Computed values

compound; symmetry; method; remark; result
CaAgSn₂ intermetallic; Cmcm; r2SCAN meta-GGA; -; avg. Im ε_inter for λ from 800 to 2500 nm 17
silver plutonium bromide Ag₃PuBr₇; Cm; r2SCAN+U; -; Pu spin moment magnitude (with SOC) 3.94 μ_B
potassium mercury chloride K₃Hg₂Cl₇; I4/mmm; r2SCAN+rVV10 shifted to the HSE06 gap; -; "real part of the refractive index at 589 nm with the electric field perpendicular to c 1.90; c-axis refractive index at 589 nm 1.89"
AcTeCl; P4/nmm; r2SCAN+rVV10; -; "closest Ac–Cl contact distance 3.11 Å; closest Ac–Te contact distance 3.39 Å"
Tb₃Rh₃Ga₈ intermetallic; Immm; r2SCAN meta-GGA; metallic, and in good metals electrons carry most of the heat; "ratio of bulk to shear moduli (K/G) 1.89; longitudinal sound velocity 4.49 km s⁻¹; v_t 2.50 km s⁻¹; average elastic wave velocity v_m 2.78 km s⁻¹; Debye temperature 317 K; κ_ph,min 0.77 W m⁻¹ K⁻¹"
Y₃Rh₂PtSn₃ intermetallic; P6̄2m; r2SCAN meta-GGA; -; "lightness in the CIE L*a*b* color space 76; a* value -1; CIELAB yellow-blue coordinate b* 3; chroma (C*_ab) 3"
iridium niobium sulfide IrNb₃S₈; C2/c; r2SCAN+rVV10; -; density of states at the Fermi level 0.33 per eV per atom
CaZrIr₂ intermetallic; P4/mmm; r2SCAN meta-GGA; -; "optical reflectivity R at 450 nm 39 %; optical reflectivity R at 550 nm 48 %; optical reflectivity R at 633 nm 57 %; optical reflectivity R at 650 nm 58 %"